r²SCAN+D3(BJ) gives GeTe2 [#14] (remark: without LO-TO splitting) a highest-frequency Γ mode without LO–TO splitting of 244 cm^-1.
PET-OMAD-S (machine-learned potential) predicts that KCuH2 [#12] has a lowest optical phonon frequency at Γ (imaginary shown as negative) of 45.82 cm^-1.
vdW-DF3-opt2 gives CsKPbF6 [#156] (remark: doubtful: the cell is unstable against strain in DFT) a GH of 11.93 GPa, an aggregate Young's modulus Y (VRH) of 31.13 GPa, a VRH Poisson's ratio of 0.305, a longitudinal acoustic velocity (polycrystalline average) of 2.895 km s⁻¹, an isotropic aggregate VS of 1.533 km s⁻¹ and a Debye temperature ΘD from the average sound velocity of 194.9 K.
DFT-PBEsol gives Mo2WAl9 [Fmmm] an average volume per atom of 14.9 Å³/atom.
DFT (r2SCAN) gives Mg2Hg2SSe3 [P3m1] (-2% biaxial strain in the (10-10) plane) a lowest optical phonon frequency at Γ (imaginary shown as negative) of 15.27 cm^-1.
DFT (r2SCAN) predicts that Cu3AsSe4 [P-43m] (remark: doubtful; metallic, and in good metals electrons carry most of the heat; the lattice part leaves out scattering by electrons, so may be too high) has a κel at 300 K from the Wiedemann–Franz relation of 16.00 W m-1 K-1, an isotropic average of the lattice thermal conductivity tensor at 300 K of 3.732 W m-1 K-1 and an average κL at 300 K (isotopically pure) of 3.765 W m-1 K-1. As measured, Cu3AsSe4 (I-42m) has a thermal conductivity of 1.9 W/(m K) (300 K).
DFT-PBEsol gives BeCd3Se2Te2 [Cmm2] an average volume per atom of 27.8 Å³/atom.
BEEF-vdW gives TaFe2Rh [I4/mmm] a formation energy of -0.15 eV/atom.
AM05 predicts that FeCd3Se4 [#111] (remark: doubtful: it includes the strain energy of another functional's geometry) has a formation energy of -0.39 eV/atom.
HSEsol predicts that 1T-ZrTe2 [P-3m1] (+3% uniaxial strain along [11-20]) has a computed Eg of 0.00 eV.
DFT-PBEsol predicts that Pd2InAl [#123] has an elastic modulus C33 of 188.1 GPa, an elastic modulus C44 of 59.92 GPa, a direction-averaged Drude plasma frequency of 7.281 eV, an intraband plasma energy for polarisation parallel to the basal plane of 7.572 eV, an intraband plasma energy for polarisation parallel to the c axis of 6.663 eV and a product of resistivity and electron mean free path, averaged over directions of 9.451 10⁻¹⁶ Ω m².
DFT (r2SCAN) predicts that WPtCd [#129] has an average volume per atom of 16.9 Å³/atom.
SCAN gives CsY2TlSe4 [#187] an average volume per atom of 30.6 Å³/atom.
DFT-PBEsol predicts that Na2Ga2OSe3 [#5] has a lowest optical phonon frequency at Γ (imaginary shown as negative) of 60.21 cm^-1, an average ε∞ of 5.332 and a mean long-wavelength refractive index of 2.309.
MACE-MPA-0+D3(BJ) (machine-learned potential) gives SrH2PbO2BrCl [Cm] a GH of 8.37 GPa, an aggregate Young's modulus Y (VRH) of 23.11 GPa, a maximum zone-centre phonon frequency ω_max of the modelled cell of 3668 cm^-1, a ΔE_mix vs. Cm SrH2PbO2Br2 and Cm SrH2PbO2Cl2 of 4.496 meV per atom, a VRH Poisson's ratio of 0.380 and a longitudinal acoustic velocity (polycrystalline average) of 2.942 km s⁻¹.
DFT (r2SCAN) gives AgHg2GaTe4 [#121] (in the AgCd2GaTe4 lattice) an average nearest-neighbor distance of 2.712 Å and an average distance from the Hg site to its 4 nearest neighbors of 2.838 Å.